Crystal & Case & Method & Remark & Result \\
\hline
acid-promoted Si-C bond cleavage of Si(OH)$_{3}$-CH$_{2}$F by H$_{3}$O⁺ in aqueous solution, a cluster model for as-deposited and plasma-treated low-k dielectrics & 3 further explicit waters, etchant at 1 mol/L, associative path & DLPNO-CCSD(T)/CBS//B3LYP-D4 plus ωB97M-V/SMD solvation & this method missed its lab check; the change with temperature is unreliable; probably too high, as the hydronium must stay beside the bond & log10 of the Eyring rate constant per bond (s⁻¹) at 80 °C and 1 M etchant -18.4; log10 of the Eyring rate constant per bond (s⁻¹) at 160 °C and 1 M etchant -14.4 \\
oxidation of the Si-Si bond in the silicon cluster model SiH(SiH$_{3}$)(OH)-SiH$_{3}$ by aqueous H$_{2}$O$_{2}$/NH$_{3}$ & 3 further explicit waters, etchant at 1 mol/L, its parts already together, multistep oxidation & ωB97M-V/C-PCM//B3LYP-D4 & this method missed its lab check; the change with temperature is unreliable & base-10 logarithm of the per-bond Eyring rate in s⁻¹ at 80 °C and a pre-associated etchant concentration of 1 mol L⁻¹ 3.7 \\
cleavage of the Si–Cl bond in the Si(SiH$_{3}$)$_{3}$–Cl cluster model of halogen-etched silicon by OH⁻ in aqueous solution & 4 further explicit waters, etchant at 1 mol/L, associative path & ωB97M-V/C-PCM//B3LYP-D4 & this method missed its lab check; the change with temperature is unreliable; rough, as its top isn't a saddle & log10 of the Eyring rate constant per bond (s⁻¹) at 80 °C and 1 M etchant 6.9 \\
acid hydrolysis of the Al–O bond in the Al2O3 cluster model AlCl2(H2O)-OAl(OH)2(H2O) by aqueous H3O⁺ & 3 additional explicit water molecules, 1 M etchant, hydrolysis & ωB97M-V/C-PCM//B3LYP-D4 & this method missed its lab check; the change with temperature is unreliable; the metal has fewer neighbors than in many solids, so may react far more easily than its film; the metal may hold too few waters; ωB97M-V's barriers on metals are below measured ones; forms with a further bridge, which can be much lower, were left out & log10 of the Eyring rate constant per bond (s⁻¹) at 80 °C and 1 M etchant 8.4; log10 of the Eyring rate constant per bond (s⁻¹) at 160 °C and 1 M etchant 9.4 \\
two-HF pathway for Si–N cleavage of the silicon nitride model cluster Si(NHSiH$_{3}$)(NH$_{2}$)$_{2}$-NHSiH$_{3}$ in water & 3 further explicit waters, etchant at 1 mol/L, its parts already together, associative path & PBE0-D3(BJ)/SMD//B3LYP-D4 & this method missed its lab check; the change with temperature is unreliable; probably overstates the barrier, as another protonated group would leave first; ωB97M-V's Si-N barriers are far below those from measured etch rates & base-10 logarithm of the per-bond Eyring rate in s⁻¹ at 80 °C and a pre-associated etchant concentration of 1 mol L⁻¹ 5.8 \\
Mo–O bond cleavage in MoO$_{2}$(OH)-OMoO$_{2}$OH (a cluster model of MoO$_{3}$) by OH⁻ in aqueous solution & 2 further explicit waters, etchant at 1 mol/L, hydrolysis & PBE0-D3(BJ)/SMD//B3LYP-D4 & this method missed its lab check; the change with temperature is unreliable; the metal has fewer neighbors than in many solids, so may react far more easily than its film; the metal may hold too few waters; ωB97M-V's barriers on metals are below measured ones; forms with a further bridge, which can be much lower, were left out & log10 of the Eyring rate constant per bond (s⁻¹) at 80 °C and 1 M etchant 7.4 \\
the aqueous oxidation of the Ge-Si bond of Ge(SiH3)2(OH)-SiH3 (a cluster model of SiGe) by H2SO5 & 3 further explicit waters, etchant at 1 mol/L, its parts already together, one-step oxidation & LC-ωPBE-D3(BJ)/SMD//B3LYP-D4 & this method missed its lab check; the change with temperature is unreliable; ωB97M-V's barriers for Ge and SiGe are far above those from measured etch rates & base-10 logarithm of the per-bond Eyring rate in s⁻¹ at 80 °C and a pre-associated etchant concentration of 1 mol L⁻¹ -2.6; base-10 logarithm of the per-bond Eyring rate in s⁻¹ at 130 °C and a pre-associated etchant concentration of 1 mol L⁻¹ -1.9 \\
aqueous-phase scission of the aluminum–oxygen bond in Al(OH)F(H$_{2}$O)-OAl(OH)$_{2}$(H$_{2}$O) (a molecular model for Al$_{2}$O$_{3}$) by H$_{2}$O$_{2}$ (whose oxygen–oxygen bond stays intact) & 3 further explicit waters, etchant at 1 mol/L, a path on which the metal first binds the new group & LC-ωPBE-D3(BJ)/SMD//B3LYP-D4 & this method missed its lab check; the change with temperature is unreliable; the metal has fewer neighbors than in many solids, so may react far more easily than its film; the metal may hold too few waters; ωB97M-V's barriers on metals are below measured ones; forms with a further bridge, which can be much lower, were left out & log10 of the Eyring rate constant per bond (s⁻¹) at 80 °C and 1 M etchant 5.3 \\